hafnium oxide (space group Pca2₁), substitutional aluminum on the hafnium site (Al_Hf), charge 0, spin 1/2, about C1 symmetry, nucleus: Hf with 7 O at 2.01 to 2.36 Å, 2.36 Å from the atom with the most spin by HSE06 hybrid DFT (remark: a lower, rearranged state exists; the electron may be partly the host's own; the isotropic part lacks core polarization) → isotropic hyperfine coupling constant of ¹⁷⁷Hf -9.68 MHz, b(¹⁷⁷Hf) in A∥ = a + 2b 0.11 MHz